As measured, ZrSiTe (P4/nmm) has a density of 6.309 g/cm³ (tetragonal, X-ray density from lattice parameters). r2SCAN+D4 gives zirconium silicon telluride (ZrSiTe) (#129) a ρ of 6.05 g/cm^3 and a N(EF) of 0.22 per eV per atom.